First-principles data

When the (110) surface of NbAu2Ag (P4/mmm) (4.1 Å film) is calculated with PBEsol, the density of states within about 0.2 eV of the Fermi energy is 0.809 states/eV per atom.